rev-vdW-DF2 predicts that ordered InTe0.5Se0.5 (P-6m2) has a formation energy per atom of -0.37 eV/atom.